DFT results

We ran ωB97M-V/SMD//B3LYP-D4 with no outer waters and a literature proton hydration energy on the aqueous equilibrium [Ru(C2O4)(H2O)4] ⇌ [Ru(C2O4)(OH)(H2O)3]⁻ + H⁺ (ligand, in any protonation state: oxalate) (remark: this method missed its lab check; the method's mean absolute error on like measurements is 4.1 log units) and found that its pK_a at 25 °C is 11.3 and its standard Gibbs free energy of reaction at 25 °C is 64.7 kJ/mol.

When the reaction of the OH⁻ anion with Ge(SiH<sub>3</sub>)<sub>2</sub>F–SiH<sub>3</sub> (model compound for SiGe) that cleaves the Ge–Si linkage in water (3 additional explicit H₂O, etchant at 1 mol L⁻¹, associative reaction path) is calculated with ωB97M-V/SMD//B3LYP-D4 (remark: this method missed its lab check; no saddle was found, so a constrained structure stands in for it), the G(TS2) − G(separated reactants) for the Ge–Si bond-breaking step at 25 °C is 85.5 kJ/mol.